r2SCAN+U gives Mn2CsF6 (space group Imma) a density of 3.97 g/cm3 and an E_hull (compound itself excluded from the hull) of -11 meV atom⁻¹.